First-principles data

When the point defect Ta_Sr in tetragonal SrCa2Ga2 (#139) (1 out of 5) is calculated with DFT-HSE06, the density of electronic states g(E) within roughly 0.4 eV on either side of the Fermi level is 0.569 states/eV per atom.